DFT results

gaseous SnH3(tBu), name: (tert-butyl)trihydridotin | ωB97M-V//ωB97X-D3(BJ) (remark: not checked against measurements) | vertical IE 9.17 eV | adiabatic ionization potential 8.20 eV
gaseous RuH2Cl, name: chlorodihydridoruthenium | CCSD(T)//ωB97X-D3(BJ) (remark: not checked against measurements; a species has a lower, rearranged form) | vertical IE 8.74 eV | vertical electron affinity (VEA) 1.51 eV | EA (adiabatic) 2.40 eV
gaseous SbCl2, name: antimony dichloride | B2GP-PLYP-D3(BJ)//ωB97X-D3(BJ) (remark: not checked against measurements) | vertical IE 8.34 eV | adiabatic ionization potential 8.28 eV | vertical electron affinity (VEA) 1.58 eV
gaseous GaBr2, name: gallium dibromide | ωB97M-V//ωB97X-D3(BJ) (remark: not checked against measurements) | vertical IE 8.90 eV | adiabatic ionization potential 7.83 eV | vertical electron affinity (VEA) 2.49 eV | EA (adiabatic) 3.16 eV | first VDE of the corresponding monoanion 3.68 eV